Calculated properties

Within GGA-PBEsol, orthorhombic ordered AlP<sub>0.25</sub>As<sub>0.5</sub>Sb<sub>0.25</sub> (Pmm2, No. 25) (+3% biaxial strain in the (001) plane) is found to have an elastic strain energy of 12.70 meV/atom and a mean in-plane stress (negative in compression) of 2.793 GPa.

monoclinic LaLuY<sub>2</sub>O<sub>6</sub> (Pm, No. 6) (-3% uniaxial strain along [010], other dimensions held) was studied in r²SCAN, where its elastic strain energy equals 10.76 meV/atom and its stress along the uniaxial loading direction (positive for tension) equals -7.832 GPa.

Within CHGNet 0.3.0 (machine-learned potential), NiCo3Si8 (Cmmm) (+1.6% biaxial strain in the (010) plane, other dimensions held) is found to have an elastic strain energy of 6.844 meV/atom and a mean in-plane stress (negative in compression) of 5.223 GPa.

monoclinic Ru<sub>2</sub>CoNiSi<sub>8</sub> (C2/m, No. 12) (+1% biaxial strain in the (001) plane) was studied in MACE-MPA-0 (machine-learned potential), where its elastic strain energy equals 2.225 meV/atom and its mean in-plane stress (negative in compression) equals 2.559 GPa.

Within MACE-MPA-0 (machine-learned potential), alpha-Si3N4 (P31c) (+2% biaxial strain in the (0001) plane, other dimensions held) is found to have an elastic strain energy of 13.94 meV/atom and a mean in-plane stress (negative in compression) of 10.11 GPa.

GeSi2O6 (C2) (+1.2% uniaxial strain along [100]) was studied in GGA-PBE, where its elastic strain energy equals 0.343 meV/atom and its stress along the uniaxial loading direction (positive for tension) equals 0.815 GPa.

cubic TiCo (Pm-3m, No. 221) (+1.5% biaxial strain in the (001) plane, other dimensions held) was studied in MEAM (force field), where its elastic strain energy equals 7.001 meV/atom and its mean in-plane stress (negative in compression) equals 5.818 GPa.

orthorhombic In<sub>6</sub>P<sub>5</sub>As (C222, No. 21) (-2.4% biaxial strain in the (001) plane, other dimensions held) was studied in GGA-PBE, where its elastic strain energy equals 13.30 meV/atom and its mean in-plane stress (negative in compression) equals -3.463 GPa.

Within GGA-PBE, a sheet of MoS2 (-0.8% biaxial strain in its plane) is found to have an elastic strain energy of 2.011 meV/atom and a mean normal membrane stress (tension positive) of -1.402 N/m.

Within PBE+D3(BJ), TaWSe4 (C2/m) (+2% uniaxial strain along [001]) is found to have an elastic strain energy of 3.811 meV/atom and a stress along the uniaxial loading direction (positive for tension) of 3.122 GPa.

Pb2TiSnO6 (Pmm2) (+0.75% biaxial strain in the (001) plane) was studied in SevenNet-l3i5 (machine-learned potential), where its elastic strain energy equals 0.861 meV/atom and its mean in-plane stress (negative in compression) equals 1.378 GPa.

Within LDA, Mo2S2SeTe (P3m1) (+1.2% biaxial strain in the (0001) plane) is found to have an elastic strain energy of 4.022 meV/atom and a mean in-plane stress (negative in compression) of 2.821 GPa.

orthorhombic NaBF<sub>4</sub> (+2.4% shear strain between [010] and [001]) was studied in GGA-PBEsol, where its elastic strain energy equals 0.296 meV/atom and its shearing stress equals 0.326 GPa.

Within vdW-DF, trigonal ZrSn<sub>4</sub>S<sub>10</sub> (P-3m1, No. 164) (-0.8% biaxial strain in the (0001) plane) is found to have an elastic strain energy of 1.324 meV/atom and a mean in-plane stress (negative in compression) of -1.059 GPa.

Within GFN1-xTB (tight binding), In5PAs4 (R3m) (+3.38% shear strain between [11-20] and [1-100]) is found to have an elastic strain energy of 1.691 meV/atom and a shearing stress of 0.587 GPa.

FeSi-type RuSi (P213) (-1.5% biaxial strain in the (001) plane) was studied in MACE-MPA-0 (machine-learned potential), where its elastic strain energy equals 6.075 meV/atom and its mean in-plane stress (negative in compression) equals -5.073 GPa.

Within GFN1-xTB (tight binding), monoclinic ordered AlP<sub>0.75</sub>As<sub>0.25</sub> (Cm, No. 8) (-3.6% uniaxial strain along [010]) is found to have an elastic strain energy of 9.180 meV/atom and a stress along the uniaxial loading direction (positive for tension) of -3.917 GPa.

Within EAM (force field), trigonal FeCoPd (P3m1, No. 156) (+1% uniaxial strain along [0001]) is found to have an elastic strain energy of 0.850 meV/atom and a stress along the uniaxial loading direction (positive for tension) of 2.153 GPa.

Within r²SCAN, stannite Cu<sub>2</sub>ZnSnSe<sub>4</sub> (-1.6% uniaxial strain along [100]) is found to have an elastic strain energy of 0.835 meV/atom and a stress along the uniaxial loading direction (positive for tension) of -0.690 GPa.

Within GGA-PBE, tetragonal ordered GaP<sub>0.5</sub>As<sub>0.5</sub> (P-4m2, No. 115) (+1.5% shear strain between [110] and [001]) is found to have an elastic strain energy of 0.897 meV/atom and a shearing stress of 0.857 GPa.

Within GGA-PBE, L21 AuAgZn<sub>2</sub> (+1.6% biaxial strain in the (001) plane) (remark: doubtful) is found to have an elastic strain energy of -0.894 meV/atom.

Within PET-OMAD-S (machine-learned potential), cubic LaAlO<sub>3</sub> (+1.5% biaxial strain in the (001) plane, other dimensions held) is found to have an elastic strain energy of 6.568 meV/atom and a mean in-plane stress (negative in compression) of 6.304 GPa.

PVO4 (Cmmm) (+2.4% biaxial strain in the (001) plane) was studied in PET-OMat-S (machine-learned potential), where its elastic strain energy equals 12.86 meV/atom and its mean in-plane stress (negative in compression) equals 8.968 GPa.

In4GaAlP6 (Cm) (+1.5% uniaxial strain along [100]) was studied in PET-MAD-S 1.6 (machine-learned potential), where its elastic strain energy equals 1.173 meV/atom and its stress along the uniaxial loading direction (positive for tension) equals 1.068 GPa.

tetragonal CSi<sub>3</sub> (P-4m2, No. 115) (+2.25% shear strain between [100] and [001]) was studied in Tersoff (force field) (remark: doubtful: it relaxed to a cell whose proportions differ from the given one's by over 8%), where its elastic strain energy equals 2.502 meV/atom and its shearing stress equals 2.496 GPa.

trigonal Bi<sub>5</sub>AsSe<sub>3</sub>Te<sub>3</sub> (P3m1, No. 156) (+2% biaxial strain in the (0001) plane) was studied in SevenNet-0+D3(BJ) (machine-learned potential), where its elastic strain energy equals 3.769 meV/atom and its mean in-plane stress (negative in compression) equals 1.004 GPa.

Within GGA-PBEsol, a 2D sheet of GeSSe (+2% biaxial strain in its plane) (remark: doubtful: it includes the strain energy of another functional's geometry) is found to have an elastic strain energy of 21.47 meV/atom.

trigonal Cd<sub>4</sub>Hg<sub>2</sub>SeS<sub>5</sub> (P3m1, No. 156) (+4.5% biaxial strain in the (11-20) plane) was studied in GGA-PBE (remark: doubtful: it includes the strain energy of another functional's geometry), where its elastic strain energy equals 4.186 meV/atom.

rhombohedral MgScAlO<sub>4</sub> (R3m, No. 160) (-0.8% uniaxial strain along [11-20]) was studied in SevenNet-l3i5 (machine-learned potential), where its elastic strain energy equals 0.401 meV/atom and its stress along the uniaxial loading direction (positive for tension) equals -1.457 GPa.

Within GGA-PBEsol, rhombohedral LaSb<sub>5</sub>O<sub>12</sub> (R-3m, No. 166) (+0.5% biaxial strain in the (0001) plane) is found to have an elastic strain energy of 0.422 meV/atom and a mean in-plane stress (negative in compression) of 1.206 GPa.

MgCdSTe (R3m) (+0.5% biaxial strain in the (11-20) plane) was studied in CHGNet 0.3.0 (machine-learned potential), where its elastic strain energy equals 0.222 meV/atom and its mean in-plane stress (negative in compression) equals 0.227 GPa.

Within MACE-MPA-0 (machine-learned potential), anti-rutile Ti<sub>2</sub>N (-2.4% biaxial strain in the (001) plane) is found to have an elastic strain energy of 18.49 meV/atom and a mean in-plane stress (negative in compression) of -10.51 GPa.